Computed values

DFT-HSE06 gives TaRuSi [Ima2] (r2SCAN structure, axes c < a < b) a ballistic conductance per area (across the (001) plane) of 0.163 ×10¹⁵ S/m², a ballistic conductance per area (across the (100) plane) of 0.420 ×10¹⁵ S/m², a ballistic conductance per area (across the (010) plane) of 0.149 ×10¹⁵ S/m², a ballistic conductance per area (across the (110) plane) of 0.365 ×10¹⁵ S/m², a ballistic conductance per area (across the (101) plane) of 0.305 ×10¹⁵ S/m² and a ballistic conductance per area (across the (011) plane) of 0.168 ×10¹⁵ S/m².
DFT-r2SCAN gives L12 TaRh₃ (remark: not checked against measurements) a ballistic conductance per area (across the (001) plane) of 0.765 ×10¹⁵ S/m², a ballistic conductance per area (across the (110) plane) of 0.737 ×10¹⁵ S/m², a ballistic conductance per area (across the (111) plane) of 0.750 ×10¹⁵ S/m² and a ballistic conductance per area (mean over all planes) of 0.751 ×10¹⁵ S/m².